Task: estimate the HSE result for a V_As centre in the near-interface region of Al2O3 on cation-terminated In0.5Ga0.5As(001) (2.0 Å into the In0.5Ga0.5As from interface 1, the upper cation-terminated (001) face of In0.5Ga0.5As against Al2O3, site bonded to 2 Ga + 2 In) (remark: one site in one model; a metastable level; this method missed its lab check).
Answer: defect transition level (+3/+2) above EV of In0.5Ga0.5As 0.21 eV, (+3/+2) charge transition level below the CBM of In0.5Ga0.5As 0.31 eV, defect level (+3/+2) above EV of a-Al2O3 2.59 eV and CTL (+3/+2) depth below the a-Al2O3 CBM 2.85 eV

Task: estimate the TASK result for a vacant In site close to the coherent, pseudomorphic In0.5Ga0.5As/InP(001) interface (in InP, 6.7 Å from interface 1, bonded to 4 P atoms) (remark: one site in one model; one charge is only metastable; the defect moves or rebonds away from this site; the same calculation in HSE06 missed its lab check).
Answer: defect transition level (+3/+2) above EV of In0.5Ga0.5As -0.01 eV, defect transition level (+3/+1) above EV of In0.5Ga0.5As -0.33 eV and defect transition level (+2/+1) above EV of In0.5Ga0.5As -0.64 eV